Au4Cd3Zn (P4/mmm); r²SCAN; root-mean-square Fermi velocity 14.23 10⁵ m/s; plasma frequency along a 8.65 eV; plasma frequency along b 8.65 eV; plasma frequency along c 7.72 eV
HfTaC2 (No. 166); r²SCAN; root-mean-square Fermi velocity 8.30 10⁵ m/s; plasma frequency along a 6.31 eV; plasma frequency along b 6.31 eV; plasma frequency along c 6.66 eV